Q: What does r²SCAN give for Al2GeSe (space group I-42d) (at 300 K)?
A: The median heat-carrier MFP is 230 nm, the median phonon group velocity (heat-carrying modes) is 2.9 km/s and the median phonon lifetime (heat-carrying modes) is 78 ps.

Task: estimate the r2SCAN+rVV10 result for AlYTe₂ (space group Pm, no. 6).
Answer: 1D u_rms(Y) at 298 K 0.087 Å, 1D u_rms(Al) at 298 K 0.110 Å and 1D u_rms(Te) at 298 K 0.088 Å